Calculations on W on C's site in 3C-SiC (F-43m) (charge +2, W relaxed off the site) with r2SCAN + T-matrix (remark: not checked against measurements; the defect's scattering is probably a little low; a charged defect's resonance can depend on the cell's size) yield a lowest frequency of resonant phonon scattering, identified from phase shifts, sharp or broad of 3.6 THz.